- Nb4MoS10 (space group R3m), neutral Nb vacancy (site 4 of 4), 45-atom cell: rVV10 density of states N(E) averaged over approximately EF ± 0.4 eV 0.502 states/eV per atom
- InSn(110) (space group #141), 5.1 Å thick film: PBEsol density of states N(E) averaged over approximately EF ± 0.2 eV 0.534 states/eV per atom
- ScGaAl, (001)-oriented film, roughly 8 angstroms thick, using the ordered phase's crystallographic axes, outermost gallium atoms replaced by indium: PBEsol+SOC workfunction 3.69 eV
- Sr3Zr2RuO9 (space group #123): r2SCAN density of states N(E) averaged over approximately EF ± 0.4 eV 0.134 states/eV per atom, spin polarization P close to the Fermi level -82.06 %, maximum site-projected spin moment 1.265 μB
- Y2TiInN (space group #123): PBEsol density of states N(E) averaged over approximately EF ± 0.4 eV 0.677 states/eV per atom, spin polarization P close to the Fermi level 15.05 %, GH 68.38 GPa, isotropic Young's modulus in the Voigt–Reuss–Hill (VRH) scheme 168.7 GPa, elastic stiffness constant C11 199.8 GPa, elastic stiffness constant C12 21.59 GPa
- LaCo2SiP(100) (space group #107), 7.9 Å thick film: LDA (remark: doubtful: it includes the strain energy of another functional's geometry) γ_surf 1.63 J/m^2
- VNCl4 (space group P-1), O substituting for N, 1 in 6: r²SCAN+rVV10 (remark: doubtful: differences from other cells or methods may come from unequal k-meshes, smearings or other settings) maximum site-projected spin moment 0.840 μB
- HfAuAg (space group #129), neutral V(Ag), 24-atom simulation cell, with respect to the elemental phases: HSE06 (remark: doubtful: it includes the strain energy of another functional's geometry) E_f 0.76 eV
- GaAlNAs (space group Cm), neutral Al-on-As antisite (next to 1 Al and 3 Ga), 36-atom cell: optB88-vdW density of states N(E) averaged over approximately EF ± 0.4 eV 0.151 states/eV per atom
- Fe2Si (space group P-3m1), Ge substituting for Si, 1 in 12: HSE06 (remark: doubtful: it includes the strain energy of another functional's geometry) ΔE_sub 0.58 eV
- HfVSi2O7 (space group C2), F substituting for O (site 1 of 4), 1 in 21: r²SCAN+D3(BJ)-ATM total spin magnetic moment of the cell 8 μB, maximum site-projected spin moment 2.397 μB
- SnCoGe (space group #216): PBEsol cell volume per atom 16.9 Å³/atom